First-principles data

Compound	System	Functional	Remark	Result
a-InGaZnO₄ cooled at a rate of 270 × 10¹² K/s	Ga atom (bonded to 4 O; 3.62 Å from the defect) at an O vacancy holding two H (charge 0; as two H on metals; the missing O was bonded to 2 In and 1 Ga; nearest metals Ga at 1.8 Å, In at 2.3 Å, Zn at 2.8 Å, In at 2.9 Å and Zn at 3.5 Å)	r²SCAN	such values missed their lab check; a learned potential made the glass; includes a lasting rearrangement of the glass; the sign means little, as η is near 1	quadrupole coupling C_Q of ⁷¹Ga 8.5 MHz; field-gradient asymmetry η 0.91
amorphous InGaZnO_x (In/Ga/Zn molar ratio 2/1/1)	Ga atom (bonded to 4 O at 1.81 to 1.88 Å), melt-quench model no. 1, without defects	r²SCAN with semicore states	such values missed their lab check; a learned potential made the glass	quadrupole coupling C_Q of ⁷¹Ga 12.3 MHz
am-Ga₂O₃	Ga atom (bonded to 4 O; to 5 O without the defect; 2.24 Å from the defect) at an O vacancy (charge 0; the missing O was bonded to 4 Ga; nearest metals Ga at 1.4 Å, Ga at 2.0 Å, Ga at 2.1 Å, Ga at 2.2 Å and Ga at 3.4 Å)	LAK on r²SCAN geometries	such values missed their lab check; a learned potential made the glass	quadrupole coupling C_Q of ⁷¹Ga -17.5 MHz
amorphous InGaZnO_x (In/Ga/Zn molar ratio 1/3/2)	Ga atom (bonded to 4 O; 2.98 Å from the defect) at an O vacancy holding two H (charge +2; as one H on metal and a hydroxyl; the missing O was bonded to 2 Ga and 1 Zn; nearest metals Ga at 1.9 Å, Ga at 2.0 Å, Zn at 2.9 Å, Ga at 3.3 Å and Ga at 3.3 Å)	LAK on r²SCAN geometries	such values missed their lab check; a learned potential made the glass	quadrupole coupling C_Q of ⁷¹Ga -13.5 MHz
amorphous InGaZnO_x (In/Ga/Zn molar ratio 2/2/1)	Ga atom (bonded to 4 O; 3.11 Å from the defect) at interstitial H (charge +1; as a hydroxyl; nearest metals In at 2.6 Å, In at 2.8 Å, In at 2.9 Å, In at 3.0 Å and Ga at 3.1 Å)	HSE06 on r²SCAN geometries	such values missed their lab check; a learned potential made the glass; the sign means little, as η is near 1	quadrupole coupling C_Q of ⁷¹Ga -10.9 MHz
amorphous InGaZnO_x (In/Ga/Zn molar ratio 5/1/3)	Ga atom (bonded to 5 O at 1.84 to 2.06 Å), melt-quench model no. 4, without defects	r²SCAN with semicore states	such values missed their lab check; a learned potential made the glass	quadrupole coupling C_Q of ⁷¹Ga -15.0 MHz